crystal & symmetry & system & theory & E$_{vac}$ − E$_{F}$ [eV] \\
\hline
Ta$_{2}$GeC(10$\bar{1}$2) surface & P6$_{3}$/mmc & - & DFT (r2SCAN) & 4.0 \\
Na$_{7}$Cd$_{2}$(01$\bar{1}$1) surface & P$\bar{3}$m1 & - & r²SCAN+rVV10 & 2.6 \\
In3Sb2Te & Immm & (103) surface & r²SCAN+rVV10 & 4.6 \\
Ta$_{2}$Fe$_{3}$Ge(10$\bar{1}$0) surface & P6$_{3}$/mmc & - & DFT (r2SCAN) & 4.5 \\
Mn$_{4}$FeGe$_{3}$(10$\bar{1}$2) surface & P$\bar{3}$1m & - & DFT (r2SCAN) & 4.4 \\
LaPdZnSi$_{2}$(112) surface & I$\bar{4}$m2 & - & DFT (r2SCAN) & 4.0 \\
Ca$_{2}$Ni$_{7}$P$_{4}$(130) surface & Pmn2$_{1}$ & without spin polarization & DFT (r2SCAN) & 4.0 \\
Y2Ni3Si5 & Ibam & (021) surface, no spin & DFT (r2SCAN) & 4.2 \\